First-principles data

When tin substituting for zinc at the 180-degree domain wall on (21-30) in wurtzite ZnO (array of kinks spaced 2.5 cells apart on an IDB*, wall moves as the kinks move, defect of charge +2, wall area 89 Å²/defect) is calculated with PBEsol on r2SCAN+rVV10 geometries (remark: not checked against measurements; uncorrected for its images' field, which can attract the wall), the E_b to the domain wall (positive if attractive) is 0.298 eV and the absolute difference in defect energy between the two domains is 0.000 eV.